First-principles data

| Formula | Space group | Case | experimental value | Method | Remark | Result |
|---|---|---|---|---|---|---|
| zinc blende gallium bismuthide(1 1 0) surface | F-43m | film thickness 17.9 Å | - | PBEsol | - | calculated band gap 0.00 eV |
| ZrSiC2 | P63mc | (10-10) surface, 8.5 Å film | - | HSE06@PBE | - | EA 2.67 eV |
| Zr4C3N | R-3m | neutral interstitial O atom, 32-site supercell | - | LDA | - | density of states within about 0.4 eV of the Fermi energy 0.199 states/eV per atom |
| HfSTe | P-6m2 | Se substituting for S, on 1 of 8 sublattice sites | - | vdW-DF2 | - | density of states within about 0.4 eV of the Fermi energy 0.536 states/eV per atom |
| Au2AgSn(0 0 1) surface | Cmcm | film thickness 9.9 Å | - | LDA | doubtful: it includes the strain energy of another functional's geometry | γ_surf 0.91 J m⁻² |
| molybdenum | - | neutral interstitial H atom, 32-site supercell | - | PBE | - | density of states within about 0.4 eV of the Fermi energy 0.664 states/eV per atom |
| MgAl4 | C2/m | - | - | PET-OMAD-S (machine-learned potential) | without LO-TO splitting | highest-frequency Γ mode without LO–TO splitting 299 cm^-1 |
| BaSrLaRuO6 | R3 | - | - | HSE06@PBE | - | net magnetic moment μ 0.30 μ_B/atom |
| Na2AlInSi4O12 | C2 | - | - | r2SCAN | doubtful: it includes the strain energy of another functional's geometry | enthalpy of mixing ΔH_mix from the C2/c end members NaInSi2O6 and NaAlSi2O6 10.70 meV/atom |
| BaCaF2Cl2 | P4mm | - | - | LDA | - | lattice parameter along the a axis 4.038 Å; lattice parameter c 6.887 Å |
| Heusler MnNi2Ge | Fm-3m | (110) surface, 6.1 Å film | - | LDA | doubtful: it includes the strain energy of another functional's geometry | γ_surf 1.83 J m⁻² |
| K2TeO3 | P-3 | - | - | SCAN | - | calculated band gap 3.81 eV |
| FeB-type TiSi | Pnma | - | - | PBE | - | density of states within about 0.2 eV of the Fermi energy 0.294 states/eV per atom |
| MnP-type ruthenium arsenide(0 0 1) surface | - | film thickness 9.5 Å | - | SevenNet-l3i5 (machine-learned potential) | - | γ_surf 1.04 J m⁻² |
| CoNiSnSi | P4mm | (110) surface, 9.1 Å film | - | PBE | - | γ_surf 0.76 J m⁻² |
| GaSBr | Pmmn | two-dimensional (2D) nanosheet, 2L | - | r2SCAN | - | E_vac − E_VBM 6.73 eV |
| RbLi2CaSe4 | Cm | neutral native Rb interstitial, 32-site supercell | - | LDA | - | largest host-atom relaxation distance 0.291 Å |
| ordered W0.5Mo0.5N(1 0 0) surface | Imm2 | film thickness 5.7 Å | - | r2SCAN | doubtful: it includes the strain energy of another functional's geometry | γ_surf 1.94 J m⁻² |
| Ga3PAsSb | P3m1 | - | - | PBE | - | density of states within about 0.2 eV of the Fermi energy 0.026 states/eV per atom |
| Si2CGe | P3m1 | P substituting for Si (3-fold site), 1 in 18 | - | r2SCAN | doubtful: a label or description may not fit the structure that was computed | mean dopant–neighbour distance over the 3 closest atoms 2.361 Å |
| wurtzite Si0.5Ge0.5(10-10) surface | P6_3mc | 13.6 Å thick hydrogen-passivated film | - | PBE | doubtful: it includes the strain energy of another functional's geometry | surface energy referenced to the bulk and molecular H2 0.237 J m⁻² |
| ordered ZnS0.8Se0.2(11-20) surface | R3m | film thickness 5.7 Å | - | PBEsol | - | E_vac − E_VBM 6.02 eV |
| diamond (carbon) | - | (1 1 1) facet, 16.4 Å thick hydrogen-passivated film | - | r2SCAN | - | EA 0.45 eV |
| aluminum monoselenide | C2/m | two-dimensional (2D) nanosheet, 3L | - | LDA | - | E_vac − E_VBM 5.10 eV |
| niobium pentoxide(0 1 0) surface | Pmmn | film thickness 19.3 Å | Nb2O5 (phase not stated): ionisation energy 7.79 eV | PBEsol | - | E_vac − E_VBM 5.82 eV |
| strontium hydride(1 1 1) surface | Fm-3m | film thickness 13.5 Å | - | PBEsol | - | EA 2.84 eV |
| KAlF4 | I-4m2 | (100) surface, 14.6 Å film | - | PBE | - | EA 2.73 eV |
| NaAu3 | Fm-3m | - | - | PBEsol | doubtful | density of states within about 0.4 eV of the Fermi energy 0.260 states/eV per atom |
| Pt2Se2TeS | Pm | - | - | LDA | - | density of states within about 0.4 eV of the Fermi energy 0.290 states/eV per atom |
| AgCdSb3 | I4mm | two-dimensional (2D) nanosheet, 1L | - | LDA | doubtful | work function φ 4.86 eV |
| K4SnSiO6 | P2_1/m | - | - | r2SCAN | doubtful | V/N 15.8 Å3/atom |
| SnSi3 | Cmcm | (001) surface, 6.0 Å film, hydrogen-capped | - | LDA | - | EA 3.54 eV |